Calculated properties

Tl2MnSnTe4 (space group I-42m), (100) surface, 12.6 Å film | HISS (remark: not the ground state) | calculated bandgap energy: 1.34 eV